First-principles data

Calculations on TlAgF3 (I4/mcm) with r2SCAN yield a ΔE_f of -1.6 eV per atom. Calculations on Gd2BiO3Cl3 (Pmmn) with PBE yield a highest magnetic moment on any atom of 6.79 μ_B, a saturation magnetic polarisation J_s of 0.00 T and a magnetic energy difference ΔE = E_other − E_FM (lowest-energy other order) of -3 meV per magnetic atom. With HSEsol, we obtain for Au20Te3S7 (P2) a mean atomic volume of 25 Å³ per atom. With r2SCAN+rVV10, we obtain for Be(OCN)2 (P-4m2) a net magnetic moment μ of 0.0 Bohr magnetons per atom. Calculations on CsPt4Si4 (I4/m) with r2SCAN yield a mean atomic volume of 19 Å³ per atom. Calculations on MnIrP (P4/nmm) with r2SCAN+rVV10 yield a ΔE_f of -0.5 eV per atom. With r2SCAN+rVV10, we obtain for TiRhAs (P-62m) a ΔE_f of -0.9 eV per atom. Calculations on MnRuSb (P4/nmm) with a learned potential, on a structure that the potential relaxed and DFT didn't yield a MLIP-relaxed volume (no DFT relaxation) of 18.12 Å³ per atom, a MLFF formation energy E_form of the MLFF-optimised structure without DFT re-optimisation of -0.214 eV per atom and a MLIP energy above competing phases (MLIP-relaxed structure, no DFT relaxation) of 11 meV per atom. With r2SCAN+U, we obtain for Cs2CrF4 (Immm) a mean atomic volume of 20 Å³ per atom. Calculations on manganese(II) oxide (MnO) (P4_2/mnm) with r2SCAN yield a net magnetic moment μ of 0.0 Bohr magnetons per atom. With r2SCAN, we obtain for YMn2PdO6 (Cmmm) a ΔE_f of -2.2 eV per atom. With r2SCAN, we obtain for BaTcTeO6 (P2/c) a ΔE_f of -1.8 eV per atom. Calculations on GdMgPd2 (Fm-3m) with PBE yield a mean atomic volume of 20 Å³ per atom. Calculations on CsPbLuF6 (I4mm) with PBE yield a ΔE_f of -3.2 eV per atom. Calculations on Ba2MnCl6 (Fm-3m) with r2SCAN+U yield a density of 3.85 g/cm^3 and a formation energy ΔE_cp relative to the most competing phases of 79 meV per atom. Calculations on Fe2Os(CN)6 (P-31m) with r2SCAN yield a mean atomic volume of 14 Å³ per atom. With PBE, we obtain for anti-Ruddlesden-Popper Sr4Sb2O (I4/mmm) a mean atomic volume of 31 Å³ per atom. With HSE06, we obtain for CsTl4Sr2I9 (Cm) a theoretical min. direct gap of 3.21 eV. With r2SCAN+rVV10, we obtain for Li2SiTeO6 (P-31c) a density of 4.57 g/cm^3 and a cohesive energy of 4.89 eV per atom. Calculations on cesium hexafluorotantalate (CsTaF6) (R-3) with G0W0@r2SCAN yield a lowest direct QP gap from one-shot GW starting from r2SCAN of 11.29 eV and an offset of the smallest direct gap above the band gap in G0W0 starting from r2SCAN of 0.02 eV. Calculations on strontium bromide iodide (SrIBr) (Pnma) with HSE06+D3 yield a net magnetic moment μ of 0.0 Bohr magnetons per atom. Calculations on AgMn2FeSe4 (I-4) with r2SCAN yield a theoretical energy band gap of 0.5 eV. With PBE+D3, we obtain for silver carbonate (Ag2CO3) (P3) a ΔE_f of -0.7 eV per atom. Experiment gives Ag2CO3 (P21/m) a formation enthalpy of -120.9 kcal/mol, or -0.8738 eV/atom (298 K). Calculations on Nb2Br7Cl (Cc) with r2SCAN+D4 yield a density of 4.57 g/cm^3 and a formation energy ΔE_cp relative to the most competing phases of 50 meV per atom.